{"formula": "Pt3S2Se2Te2", "sg": "P3m1", "xc": "r²SCAN+D3(BJ)", "volume [Å³/atom]": 21.2}
{"formula": "InBiTa2O8", "sg": "P-1", "xc": "HSE06", "unit-cell edge length a [Å]": 5.361, "unit-cell parameter b [Å]": 7.603, "unit-cell parameter c [Å]": 7.637, "D_calc [g/cm3]": 8.842, "mean NN distance [Å]": 1.978, "minimum first-shell distance around Bi [Å]": 2.201}
{"formula": "TlZr2", "sg": "I4/mmm", "xc": "rSCAN", "enthalpy of formation [eV/atom]": -0.14}
{"formula": "Hf2Ge", "sg": "I4/mcm", "xc": "PBEsol", "remark": "doubtful: two programs disagree under PBEsol", "electron-phonon mass enhancement parameter λ": 0.258}
{"formula": "GaAl2Ag3Se6", "sg": "C2", "xc": "PBEsol", "compression modulus [GPa]": 61}
{"formula": "Ca4AsP11", "sg": "P1", "case": "+2% (100) biaxial strain, out-of-plane dimension fixed", "xc": "r2SCAN", "lowest ω_opt(Γ) (< 0 if imaginary) [cm^-1]": 53.60, "average ε∞": 8.981, "static refractive index n(0) averaged over directions": 2.997}
{"formula": "La2Co2Al", "sg": "Immm", "xc": "MACE-MPA-0 (machine-learned potential)", "remark": "doubtful: it relaxed to a cell whose proportions differ from the given one's by over 8%", "enthalpy of formation [eV/atom]": -0.27}
{"formula": "Rb2GeF2Cl4", "sg": "I4/mmm", "xc": "LDA", "volume [Å³/atom]": 22.3}
{"formula": "MoNbCN", "sg": "R3m", "case": "pressurized to 10 GPa", "xc": "r2SCAN", "volumetric change [%]": -3.119}
{"formula": "Li2SnSe3", "sg": "Imm2", "xc": "SG4", "electron effective mass [m0]": 0.23}
{"formula": "Mg4Na2Cs2SbAs3", "sg": "I4mm", "case": "-3.6% (001) biaxial strain, out-of-plane dimension fixed", "xc": "PBEsol", "remark": "doubtful", "average ε∞": 7.620, "static refractive index n(0) averaged over directions": 2.760}
{"formula": "AgScSrSe3", "sg": "Cmcm", "xc": "PBEsol", "volume [Å³/atom]": 23.1}
{"formula": "Hf4CB3", "sg": "Pm-3m", "xc": "HSE06", "remark": "without LO-TO splitting", "top zone-centre optical mode [cm^-1]": 587}
{"formula": "AlZnCa", "sg": "P4/nmm", "xc": "SCAN+rVV10", "volume [Å³/atom]": 22.1}
{"formula": "SnCdSr", "sg": "P6_3mc", "xc": "r2SCAN", "lowest ω_opt(Γ) (< 0 if imaginary) [cm^-1]": 65.70}
{"formula": "Al2CuMo5", "sg": "P-4m2", "xc": "EAM (force field)", "lowest ω_opt(Γ) (< 0 if imaginary) [cm^-1]": 121.5}
{"formula": "MoRbSO6", "sg": "P312", "xc": "PBEsol", "remark": "doubtful", "enthalpy of formation [eV/atom]": -1.53}
{"formula": "ZrHfTl2S4Cl2", "sg": "Pm", "xc": "PBEsol", "volume [Å³/atom]": 25.6}
{"formula": "HgZnPt2Hf2", "sg": "C2/m", "case": "+1.6% (001) biaxial strain, out-of-plane dimension fixed", "xc": "PBEsol", "lowest ω_opt(Γ) (< 0 if imaginary) [cm^-1]": 50.27}
{"formula": "Mg5CdS5Se", "sg": "P3m1", "xc": "HSE06", "volume [Å³/atom]": 23.7}
{"formula": "β-Ti3Au", "sg": "Pm-3n", "xc": "HSE06", "enthalpy of formation [eV/atom]": -0.35}
{"formula": "InVNbC", "sg": "P-3m1", "xc": "HSE06", "calculated bandgap [eV]": 0.00}
{"formula": "Al3Ir2Rh", "sg": "P4/mmm", "xc": "PBEsol", "stiffness matrix element C33 [GPa]": 364.5, "stiffness matrix element C44 [GPa]": 131.3, "isotropically averaged Drude plasma energy [eV]": 4.242, "intraband plasma energy for polarisation parallel to the basal plane [eV]": 4.261, "free-carrier plasma energy in the c direction [eV]": 4.203, "direction-averaged resistivity scaling figure of merit (ρ0λ) [10⁻¹⁶ Ω m²]": 21.73}
{"formula": "Ru2YSb2", "sg": "I4/mmm", "xc": "HSEsol", "volume [Å³/atom]": 20.2}
{"formula": "SrYScTe4", "sg": "P2/m", "xc": "GW (G₀W₀@r²SCAN)", "calculated lowest direct bandgap [eV]": 1.699}
{"formula": "lithium niobate-type TiMgO3", "xc": "SevenNet-l3i5 (machine-learned potential)", "enthalpy of formation [eV/atom]": -2.94, "observed": "TiMgO3 (R-3): formation enthalpy -1576.2 kJ/mol"}
{"formula": "Zn2Hg2MgTe5", "sg": "R3m", "case": "fixed CdHg2Zn2Te5 cell", "xc": "DD-r²SCANH+SOC", "calculated lowest direct bandgap [eV]": 0.871}
{"formula": "Ag6Mg4SrBa", "sg": "P6/mmm", "xc": "WC", "density of states within about 0.4 eV of the Fermi energy [states/eV per atom]": 0.461, "Γ-point frequency of the computational cell's topmost phonon branch [cm^-1]": 280.3, "ΔE_mix vs. P6/mmm SrMg2Ag3 and P6/mmm BaMg2Ag3 [meV/atom]": -1.554}
{"formula": "Ir4YCa", "sg": "F-43m", "xc": "OFR2", "enthalpy of formation [eV/atom]": -0.67}
{"formula": "Pb5Ge3Si2", "sg": "R3m", "xc": "SevenNet-0 (machine-learned potential)", "enthalpy of formation [eV/atom]": 0.24}
{"formula": "MgZnO2", "sg": "R3m", "xc": "LDA", "remark": "doubtful", "hole eff. mass (directional harmonic avg.) [m0]": 0.734}
{"formula": "GaCo2Y3", "sg": "P4/mmm", "xc": "PBEsol", "remark": "doubtful", "spin polarization P close to the Fermi level [%]": 12.42}